DFT results

Compound & Symmetry & System & observed & Functional & Result \\
\hline
WTaN$_2$ & P$\bar{6}$m2 & - & - & PBEsol & net spin moment 0.0 μ_B/atom \\
β-diboron trioxide & - & - & - & r²SCAN & maximum electromechanical coupling coefficient k_t² 2.5 %; piezoelectric charge coefficient d$_{33}$ along the direction of its maximum 2.1 pC/N; piezoelectric coefficient e$_{33}$ along the direction of its maximum 0.75 C/m2; maximum effective transverse piezoelectric coefficient e$_{31}$,f 0.90 C/m2; g$_{33}$,max 36.1 mV m/N; highest thin-film figure of merit for energy harvesting (e31,f²/ε) 14.3 GPa \\
CrCoBi$_2$O$_6$ & R3 & - & - & r²SCAN+U & net spin moment 0.3 μ_B/atom \\
BeGaNS & Pca21 & - & - & r²SCAN & enthalpy of formation -0.9 eV/atom \\
K2ZnV2O7 & P-421m & - & - & r²SCAN+rVV10 & volumetric mass density 3.06 g/cm3; energy above the lowest-energy combination of other phases -13 meV per atom; cohesion energy 5.22 eV/atom \\
cinnabar (mercury(II) sulfide) & - & - & bulk modulus 19.4 GPa (cinnabar, diamond-anvil powder XRD) & r²SCAN+rVV10 & bulk modulus 25 GPa \\
c-hafnium(IV) oxide & - & - & HfO2 (phase not stated): band gap 6.0 eV & HSE06 & calculated band gap E$_g$ 5.4 eV \\
PdBe$_2$S$_3$ & P$\bar{4}$m2 & - & - & HSE06 & volume per atom 16 Å^3/atom \\
Ru$_4$Nb$_4$MgLi$_2$Ge$_4$ & P$\bar{4}$2m & - & - & HSE06 & volume per atom 15 Å^3/atom \\
AlGeO$_3$ & P$\bar{3}$1m & - & - & HSE06 & calculated band gap E$_g$ 5.0 eV \\
(310)-oriented ordered Ta$_{0.75}$Nb$_{0.25}$ surface & Pm$\bar{3}$n & - & - & r²SCAN & specific surface energy 2.5 J/m² \\
FeTlAlH6 & C2/m & (110) surface, no spin & - & r²SCAN+rVV10 & specific surface energy 0.1 J/m² \\